{"formula": "tetragonal ThYP₂", "sg": "P4/mmm, no. 123", "xc": "DFT-PBEsol", "phonon-limited resistivity at 300 K along the best direction [μΩ cm]": 13.00, "ratio of the highest to the lowest resistivity by direction": 1.07, "phonon-limited resistivity at 77 K by Ziman's formula [μΩ cm]": 1.71, "rise of the phonon-limited resistivity with temperature at 300 K [% per K]": 0.38, "Drude lifetime of the electrons at 300 K [fs]": 17.3, "plasma energy in PBEsol [eV]": 4.61}
{"formula": "trigonal TiP₂O₆F₂", "sg": "P-3m1, no. 164", "xc": "derived from perturbation theory for the dielectric response (r²SCAN)", "birefringence within the layers": 0.000}
{"formula": "tetragonal TiAg₂BaS₄", "sg": "I-42m, no. 121", "xc": "r²SCAN+rVV10", "density [g/cm³]": 4.64, "energy above competing phases [meV/atom]": 26, "cohesive energy [eV/atom]": 4.47}
{"formula": "hexagonal Cu₂La", "sg": "P6/mmm, no. 191", "xc": "r²SCAN+rVV10", "spin polarisation of the current, negative for the minority spin [%]": 0.0, "root-mean-square Fermi velocity [10⁵ m/s]": 6.31, "lowest plasma frequency of any direction [eV]": 4.40, "resistivity times mean free path [10⁻¹⁶ Ω m²]": 11.3, "resistivity times mean free path, along the best axis [10⁻¹⁶ Ω m²]": 9.9, "resistivity times mean free path, along the worst axis [10⁻¹⁶ Ω m²]": 15.6}
{"formula": "Zr2SiSb3", "sg": "P4/nmm", "xc": "r²SCAN+rVV10", "density [g/cm³]": 7.14, "energy above competing phases [meV/atom]": 97, "cohesive energy [eV/atom]": 4.76, "states at Fermi level [per eV per atom]": 0.34}
{"formula": "KI4", "sg": "P4/mcc", "xc": "DFT-PBE", "density [g/cm³]": 3.80, "energy above competing phases [meV/atom]": 175, "cohesive energy [eV/atom]": 1.66, "states at Fermi level [per eV per atom]": 1.36}
{"formula": "cubic PdBaGe", "sg": "P2₁3, no. 198", "xc": "r²SCAN, for the best-conducting or the mean polarisation", "energy of the lowest plasmon for the best-conducting or the mean polarisation [eV]": 9.95}
{"formula": "beta-lithium sulfate", "xc": "DFT-r2SCAN", "static dielectric constant": 4.4}
{"formula": "orthorhombic lanthanum nickel carbide", "sg": "Amm2, no. 38", "xc": "r²SCAN+rVV10", "spin polarisation of the current, negative for the minority spin [%]": 0.0, "root-mean-square Fermi velocity [10⁵ m/s]": 3.22, "lowest plasma frequency of any direction [eV]": 2.61, "resistivity times mean free path [10⁻¹⁶ Ω m²]": 16.5, "resistivity times mean free path, along the best axis [10⁻¹⁶ Ω m²]": 11.9, "resistivity times mean free path, along the worst axis [10⁻¹⁶ Ω m²]": 24.1}
{"formula": "CaAuZn2P2", "sg": "P63/mmc", "xc": "r²SCAN+rVV10", "magnetic moment [μB per atom]": 0.00}
{"formula": "rhombohedral ReMoCsO₇", "sg": "R3, no. 146", "xc": "DFT-r2SCAN", "remark": "without LO-TO splitting", "highest zone-center phonon [cm⁻¹]": 1034}
{"formula": "cubic Hg₆ZrMg", "sg": "Fm-3m, no. 225", "xc": "linear response in PBEsol", "electron-phonon coupling λ": 0.57}
{"formula": "triclinic Zr₃Ac₂O₉", "sg": "P-1, no. 2", "xc": "DFT-r2SCAN", "magnetic moment [μB per atom]": 0.00}
{"formula": "rhombohedral BaNa₂K₂Sb₂", "sg": "R-3m, no. 166", "xc": "DFT-r2SCAN", "volume [Å³ per atom]": 35.9}
{"formula": "tetragonal ZrHgLi₂F₈", "sg": "I-4, no. 82", "xc": "DFT-r2SCAN", "density [g/cm³]": 5.42, "energy above competing phases [meV/atom]": -6, "cohesive energy [eV/atom]": 4.54}
{"formula": "monoclinic tin(II) monofluorophosphate", "sg": "Cc, no. 9", "xc": "DFT-PBEsol", "formation energy [eV per atom]": -2.09}
{"formula": "hexagonal CsClF₂", "sg": "P6₃/mmc, no. 194", "xc": "DFT-HSE06", "calculated least direct gap [eV]": 5.59, "density [g/cm³]": 2.76, "energy above competing phases [meV/atom]": -76}
{"formula": "orthorhombic AgCaLi", "sg": "Pnma, no. 62", "xc": "DFT-PBEsol", "density [g/cm³]": 3.74, "states at Fermi level [per eV per atom]": 0.46}
{"formula": "hexagonal Nb₃TlS₆", "sg": "P-62m, no. 189", "xc": "DFT-r2SCAN", "width of the clear window above the lowest plasmon [eV]": 1.13, "width of the hyperbolic range of photon energy [eV]": 0.60, "chroma C*": 8, "lightness L*": 62, "redness a*": -4, "yellowness b*": -7}
{"formula": "monoclinic Si₂P₄O₃F₂", "sg": "C2, no. 5", "xc": "DFT-r2SCAN", "volume [Å³ per atom]": 19.6}
{"formula": "tetragonal Na₅As₂H", "sg": "P4mm, no. 99", "xc": "DFT-r2SCAN", "volume [Å³ per atom]": 22.1}
{"formula": "tetragonal silver lanthanum molybdate", "sg": "I-4, no. 82", "xc": "B3LYP", "formation energy [eV per atom]": -2.38}
{"formula": "Th2OsSi3", "sg": "Imm2", "xc": "r²SCAN+rVV10", "formation energy [eV per atom]": -0.74}
{"formula": "NaB2P2", "sg": "Pmm2", "xc": "DFT-PBEsol", "magnetic moment [μB per atom]": 0.00}
{"formula": "NaSrCu2P2", "sg": "P-3m1", "xc": "phonons alone in PBEsol, at 300 K", "mean free path of electrons at 300 K [nm]": 19.5}
{"formula": "CH3NH3SnI3", "sg": "Pm", "xc": "r²SCAN+rVV10", "volume [Å³ per atom]": 19.9}
{"formula": "cubic Na₃BF₆", "sg": "Fm-3m, no. 225", "xc": "DFT-r2SCAN", "electronic permittivity": 1.94}
{"formula": "monoclinic Th₂CuTe₆", "sg": "P2₁/m, no. 11", "xc": "r²SCAN+rVV10", "formation energy [eV per atom]": -1.02}
{"formula": "monoclinic NbSbO₄Cl₂", "sg": "Pm, no. 6", "xc": "r²SCAN+rVV10", "density [g/cm³]": 4.03, "cohesive energy [eV/atom]": 4.83}
{"formula": "TeBr2", "sg": "Cmcm", "xc": "r²SCAN+D4", "formation energy [eV per atom]": -0.19}
{"formula": "monoclinic V₂LiNaO₆", "sg": "C2/c, no. 15", "xc": "Boltzmann equation in r²SCAN", "mean lattice thermal conductivity in r2SCAN at 300 K [W/(m K)]": 2.56}
{"formula": "tetragonal TiScN₂", "sg": "P4/nmm, no. 129", "xc": "r²SCAN, from the optical spectrum", "plasma energy of the free electrons [eV]": 4.44}